Simulation summary

| compound | symmetry | functional | result |
|---|---|---|---|
| Sr4AlBi4 | No. 137 | r2SCAN+rVV10 | absolute value of the nuclear quadrupole coupling constant of aluminum 0.881 MHz; highest NQR transition frequency for Al 0.264 MHz; Bi-site V_zz 35.2 ×10²¹ V/m²; η of the EFG at Bi 0.23; absolute value of the nuclear quadrupole coupling constant of bismuth 360 MHz; highest NQR transition frequency for Bi 59.7 MHz |
| Hf2Pt9Cu | No. 123 | DFT (r2SCAN) | absolute value of the nuclear quadrupole coupling constant of copper 4.83 MHz; highest NQR transition frequency for Cu 2.41 MHz |